Calculated properties

CoNi₆Pd (P4/mmm) / r2SCAN meta-GGA / imaginary part of the interband dielectric function at 0.5 eV: 80 / imaginary part of the interband dielectric function at 0.75 eV: 41 / imaginary part of the interband dielectric function at 1 eV: 37 / imaginary part of the interband dielectric function at 1.25 eV: 35 / imaginary part of the interband dielectric function at 1.5 eV: 29 / imaginary part of the interband dielectric function at 2 eV: 21
Hf3Ti2Al4 (C2/m) / r2SCAN meta-GGA / mean interband ε″ (800–2500 nm): 37
Cs₂PO₃F (Pnma) / r2SCAN meta-GGA / avg. Bader charge (Cs): 0.90 e / avg. Bader charge (P): 3.83 e / avg. Bader charge (O): -1.59 e / avg. Bader charge (F): -0.87 e
LaAuZn₂Ga (Imm2) / r2SCAN meta-GGA / avg. Bader charge (La): 1.57 e / avg. Bader charge (Au): -1.09 e / avg. Bader charge (Zn): -0.13 e / avg. Bader charge (Ga): -0.23 e
Y5Ru2In (I4/mcm) / r2SCAN meta-GGA / total magnetic moment per atom: 0.05 μB/atom
C₁₃H₁₂ClNO₂ (P1̄) / r2SCAN+rVV10 / second-order elastic constant C24: 0.2 GPa / second-order elastic constant C25: -0.1 GPa / second-order elastic constant C26: -1.6 GPa / second-order elastic constant C34: 1.0 GPa / second-order elastic constant C35: -3.7 GPa / second-order elastic constant C36: 1.3 GPa
C₁₀H₆N₂O₄S (P1̄) / r2SCAN+rVV10 shifted to the HSE06 gap / n(0): 1.98 / ion-clamped dielectric constant: 3.93 / n at 589 nm: 2.14 / zero-frequency electronic birefringence Δn(0): 0.796 / Δn at 589 nm: 1.041 / direct absorption onset at α = 1 μm⁻¹: 2.52 eV
RbMgSbSe₃ (P2₁/m) / r2SCAN+rVV10 / mean Bader basin volume V_Bader of Rb: 28.6 Å³ / mean Bader basin volume V_Bader of Mg: 6.5 Å³ / mean Bader basin volume V_Bader of Sb: 23.6 Å³ / mean Bader basin volume V_Bader of Se: 40.3 Å³
ZrTa4Mo5 (P4/mmm) / r2SCAN meta-GGA / imaginary part of the interband dielectric function at 3 eV: 19 / imaginary part of the interband dielectric function at 5 eV: 16
Hf₃ZrO₈ (P1̄) / r2SCAN meta-GGA / second-order elastic constant C45: 10.6 GPa / second-order elastic constant C46: -0.7 GPa / second-order elastic constant C56: 0.8 GPa
Na5LuW4O16 (I41/a) / r2SCAN meta-GGA / mean Bader basin volume V_Bader of Na: 8.8 Å³ / mean Bader basin volume V_Bader of Lu: 11.5 Å³ / mean Bader basin volume V_Bader of W: 10.6 Å³ / mean Bader basin volume V_Bader of O: 16.4 Å³
LaFe2B6 (Immm) / r2SCAN meta-GGA / DOS at the Fermi level: 0.29 per eV per atom
Nd₄Mg₇Ge₆ (C2/m) / r2SCAN meta-GGA (remark: metallic, and in good metals electrons carry most of the heat) / B/G: 1.37 / longitudinal sound velocity: 5.01 km s⁻¹ / shear sound velocity: 3.05 km s⁻¹ / Debye sound velocity vD: 3.37 km s⁻¹ / characteristic Debye temperature Θ: 353 K / κL,min: 0.77 W/m-K
BaIrZnGa₂ (P4/mmm) / r2SCAN meta-GGA / imaginary part of the interband dielectric function at 3 eV: 18 / imaginary part of the interband dielectric function at 5 eV: 8.4
ScVTe₂O₈ (P2₁/c) / r2SCAN+rVV10 / mean Bader basin volume V_Bader of Sc: 8.4 Å³ / mean Bader basin volume V_Bader of V: 7.3 Å³ / mean Bader basin volume V_Bader of Te: 16.9 Å³ / mean Bader basin volume V_Bader of O: 14.2 Å³
Na₂LiGaI₄ (P2/m) / r2SCAN+rVV10 / effective mass of electrons: 0.48 m₀